Computed values

SCAN run on Re3B (Cmcm, No. 63), -1.5% (001) biaxial strain finished: density of electronic states g(E) within roughly 0.2 eV on either side of the Fermi level = 0.530 states/eV per atom